Formula & Symmetry & System & Method & Remark & Result \\
\hline
NaCl-type indium(II) telluride & - & substitutional antimony impurity at the indium site (Sb_In), 6.25% Sb-doped & HSE12s & doubtful: the k-mesh, or the interpolation on it, may be too coarse & DOS near E_F (about ±0.4 eV) 0.403 states/eV per atom \\
V2WMoS8 & P3m1 & neutral S vacancy (site 6 of 8), 36-atom cell & r²SCAN+D3(BJ) & - & DOS near E_F (about ±0.4 eV) 0.163 states/eV per atom; electron spin polarization in an energy window around E_F -51.25 %; net spin magnetisation per cell 5.807 μB; largest local spin magnetic moment μ_spin 0.957 μB \\
W3RuIr2 & P4/mmm, #123 & (101) surface, t_film = 10.7 Å & r²SCAN+SOC & - & electron work function 4.61 eV \\
Mn4ZnGaC2 & P-6m2, #187 & (11-20) surface, t_film = 5.7 Å & PBEsol & - & avg. NN distance r_NN 2.039 Å; slab thickness d between the centres of the outermost atoms 4.268 Å; smallest interatomic separation 1.848 Å \\
ZrTiCoPd & P4mm, #99 & (110) surface, t_film = 6.3 Å & r2SCAN & - & electron work function 3.80 eV \\
ZrTi3NbN5 & R3m, #160 & neutral nitrogen monovacancy (V_N) (site 2 of 5), 40-site supercell, all Δμ = 0 relative to the elemental phases & PET-OMAD-S (machine-learned potential) & - & defect formation enthalpy ΔH_f 2.90 eV \\
KNaLi2Ti2Cr2Se8 & C2/m, #12 & - & MS0 & - & largest local spin magnetic moment μ_spin 3.058 μB \\
SrCaU2O8 & P2/m, #10 & - & LDA & - & mean electronic dielectric constant ε_∞ 6.247; n_avg (long-wavelength limit, mean over directions) 2.499 \\
Zn3HgSSeTe2 & Fmm2, #42 & - & HSE06 & doubtful: it includes the strain energy of another functional's geometry & alloy formation enthalpy from the P-4m2 parent compounds Zn4SSeTe2 and Hg4SSeTe2 6.247 meV/atom \\
La4B2N5 & C2/m, #12 & - & TPSS & - & DOS near E_F (about ±0.4 eV) 0.137 states/eV per atom \\
Ti2VGe6 & C222, #21 & - & PBEsol & - & atomic volume 15.0 Å³ per atom \\
W9Sn2Pt16 & Immm, #71 & dopants on nearby sites & HISS & - & DOS near E_F (about ±0.4 eV) 0.396 states/eV per atom \\
PuReB2 & Pnma, #62 & neutral antisite rhenium on the plutonium sublattice (Re_Pu), cell size N_atoms = 32 & LDA & - & DOS near E_F (about ±0.4 eV) 1.232 states/eV per atom; electron spin polarization in an energy window around E_F 9.38 %; net spin magnetisation per cell 4.076 μB; largest local spin magnetic moment μ_spin 3.924 μB \\
K2CaSn2S4 & C2/m, #12 & (010) surface, t_film = 6.0 Å & vdW-DF & - & EA 2.06 eV \\
In2GaP3 & R3, #146 & substitutional silicon impurity at the indium site (Si_In) (site 2 of 2), 1 in every 16 substituted & r2SCAN & - & a-axis lattice constant 7.009 Å; c-axis lattice parameter 19.97 Å; ⟨d_NN⟩ (dopant site, 4-fold coordination) 2.293 Å; ΔV_atom/V_atom -0.907 % \\
LaNiAgSi2 & P4/nmm & - & PBEsol & - & DOS near E_F (about ±0.4 eV) 0.382 states/eV per atom \\
Mg3Ni2In2 & R-3m, #166 & (10-11) surface, t_film = 11.5 Å & LDA & doubtful: it includes the strain energy of another functional's geometry & surface energy γ 1.10 J/m^2 \\
MgLa7 & Fm-3m, #225 & neutral lanthanum monovacancy (V_La) (next to 10 La and 2 Mg), cell size N_atoms = 32 & HISS & - & DOS near E_F (about ±0.4 eV) 1.063 states/eV per atom \\
WCrB & Immm, #71 & - & PBEsol & - & atomic volume 10.7 Å³ per atom \\
Ba4Au3Al & Pmm2 & neutral Al vacancy, 32-atom cell & HSE06 & - & DOS near E_F (about ±0.4 eV) 0.674 states/eV per atom \\
Hf5Nb3CN7 & Pm & neutral Nb vacancy (site 3 of 3), 32-atom cell & r2SCAN & - & DOS near E_F (about ±0.4 eV) 0.276 states/eV per atom \\
Na2In2SiS6 & Cc, #9 & neutral interstitial sulfur (S_i), 44-site supercell, all Δμ = 0 relative to the elemental phases & HSE06 & - & defect formation enthalpy ΔH_f 1.08 eV \\
Sc2Se3 (scandium sesquiselenide) & P21/m, #11 & (010) surface, t_film = 5.7 Å & mBEEF & - & ionization energy 5.83 eV \\
Zn3STe2 & C222, #21 & neutral interstitial zinc (Zn_i), cell size N_atoms = 24 & GW (G0W0@r²SCAN) & - & theoretical width of the largest electronic gap close to E_F 0.909 eV; theoretical gap between the highest occupied and lowest unoccupied levels 0.909 eV \\